First-principles data

r²SCAN run on Zr3Fe2Ge4 (No. 12) finished: computed band gap = 0.00 eV
r2SCAN+U run on Pb2VO(SeO3)3 (No. 14) finished: computed band gap = 2.07 eV
r²SCAN run on Mn2WGe (No. 47) finished: computed band gap = 0.00 eV
r2SCAN+rVV10 run on NaTlCdTe2 (No. 12) finished: computed band gap = 1.38 eV
HSE run on C24H38N4NiO4P2S4 (No. 2) finished: computed band gap = 1.92 eV
GW (G0W0@r2SCAN) run on β-potassium ditelluride (No. 194) finished: computed band gap = 2.25 eV
HSE run on Pb2Zn3(PO4)2(TeO3)2 (P21/c) finished: computed band gap = 4.24 eV
r²SCAN run on Ta5B2P (I4/mcm) finished: computed band gap = 0.00 eV